First-principles data

We ran ωB97X-D3(BJ) on the homogeneous gas reaction InCl<sub>3</sub> + SiCl<sub>2</sub> → In(SiCl<sub>3</sub>)Cl<sub>2</sub> (bond insertion) and found that its Hirshfeld charge on In in the product is 0.52 e and its Hirshfeld charge on Si in the product is 0.22 e. We ran ωB97X-D3(BJ) on the homogeneous gas reaction InCl<sub>3</sub> + SiF<sub>2</sub> → In(SiClF<sub>2</sub>)Cl<sub>2</sub> (bond insertion) and found that its Hirshfeld charge on In in the product is 0.54 e and its Hirshfeld charge on Si in the product is 0.38 e. When the gas-phase insertion In(CH3)3 + SiCl2 → In(SiCl2CH3)(CH3)2 is calculated with ωB97X-D3(BJ), the Hirshfeld charge on In in the product is 0.50 e and the Hirshfeld charge on Si in the product is 0.20 e.